DFT results

Within DFT-LDA, Al6AsSb5 (space group Pmm2) is found to have an effective mass of electrons of 0.20 m_0.
Within SCAN, KAgO₂ (space group Pmmm, no. 47) is found to have an effective mass of electrons of 0.76 m_0.
Within GGA-PBEsol, Zn3Pb5Se4Te4 (space group Cm) is found to have an effective mass of electrons of 0.54 m_0.
RbTlCu₂H₄ (space group F4̄3m, no. 216) was studied in GGA-PBEsol, where its effective mass of electrons equals 0.38 m_0.
Y₄H₁₁F (space group Cm, no. 8) was studied in r²SCAN, where its effective mass of electrons equals 0.60 m_0.
Within mTASK, MgMnSe₂ (space group P4̄m2, no. 115) is found to have an effective mass of electrons of 0.22 m_0.
Within HSE, Cs₂BaPb₂Te₄ (space group C2/m, no. 12) (strained +1.2% in shear between [001] and [010]) is found to have an effective mass of electrons of 0.30 m_0.
Within HLE17, BiTlF₆ (space group Fm3̄m, no. 225) is found to have an effective mass of electrons of 0.51 m_0.
Within HSE, Na2YLaO4 (space group P2/m) is found to have an effective mass of electrons of 0.46 m_0.
C₆H₈B₂Te₄ (space group P1̄, no. 2) was studied in DFT-LDA, where its effective mass of electrons equals 1.56 m_0.
KHBr₂ (space group I4/mcm, no. 140) (strained +4.5% in shear between [001] and [100]) was studied in optB88-vdW, where its effective mass of electrons equals 0.34 m_0.
Within r2SCAN+D4, Na₅PO₄Te (space group P4/nmm, no. 129) is found to have an effective mass of electrons of 0.37 m_0.
BaBiCuTe₃ (space group Cmcm, no. 63) was studied in r²SCAN, where its effective mass of electrons equals 0.18 m_0.
Within GGA-PBEsol, ScIn₃AlN₅ (space group Imm2, no. 44) is found to have an effective mass of electrons of 0.12 m_0.
Within OFR2, LiH₃NBr (space group P2₁, no. 4) is found to have an effective mass of electrons of 0.44 m_0.
Within DFT-LDA, SnF₄ (space group C2/c, no. 15) is found to have an effective mass of electrons of 0.50 m_0.
Within rev-vdW-DF2, WSe2 (space group P-6m2) (+3% biaxial strain in the (0001) plane, other dimensions held) is found to have an effective mass of electrons of 0.47 m_0.
Ca₂ScAsO₆ (space group Fm3̄m, no. 225) was studied in r²SCAN, where its effective mass of electrons equals 0.54 m_0.
Within TASK, Zr₃Pt₄P₄ (space group I4̄2m, no. 121) is found to have an effective mass of electrons of 0.78 m_0.
SnPtO₄ (space group I4₁md, no. 109) was studied in TM, where its effective mass of electrons equals 0.44 m_0.
Within GGA-PBEsol, delafossite CuAlO2 (space group R-3m) (+2% uniaxial strain along [0001], other dimensions held) is found to have an effective mass of electrons of 0.63 m_0.
Within PBEsol+D3, CdZnGeSe4 (space group I-4) (-1.5% biaxial strain in the (001) plane) is found to have an effective mass of electrons of 0.12 m_0.
MgCd₂Hg₂Se₅ (space group I4̄m2, no. 119) was studied in r²SCAN, where its effective mass of electrons equals 0.07 m_0.
Within r²SCAN, Zn₄SSe₃ (space group Amm2, no. 38) (-0.5% uniaxial strain parallel to [010]) is found to have an effective mass of electrons of 0.15 m_0.
SnW₂O₈ (space group P3̄m1, no. 164) was studied in r2SCAN+D3(BJ), where its effective mass of electrons equals 1.75 m_0.
Within r²SCAN, K₅AuO₂Se (space group P4/mmm, no. 123) is found to have an effective mass of electrons of 0.92 m_0.
Within TASK, Mg4Zn4S7Se (space group P3m1) is found to have an effective mass of electrons of 0.28 m_0.
Within r²SCAN, HgMg₂Zn₂SeTe₄ (space group Cm, no. 8) ((010) in-plane biaxial strain of -1%) is found to have an effective mass of electrons of 0.12 m_0.
Within GGA-PBEsol, InGaO3 (space group P61) is found to have an effective mass of electrons of 0.32 m_0.
Within r²SCAN, BaMgSn2O6 (space group R3) is found to have an effective mass of electrons of 0.31 m_0.
PbCd₂Se₃ (space group P2₁/m, no. 11) was studied in GGA-PBEsol (remark: doubtful: the gap is so narrow that the bands may be inverted), where its effective mass of electrons equals 0.16 m_0.
NaSrSbCl₆ (space group P312, no. 149) (in the unit cell of NaCaSbCl₆) was studied in GGA-PBEsol (remark: doubtful), where its effective mass of electrons equals 1.93 m_0.